## NaAuPb (space group Imm2, orthorhombic)
r2SCAN results
energy relative to the most stable decomposition products: 12 meV/atom
N(EF): 0.28 per eV per atom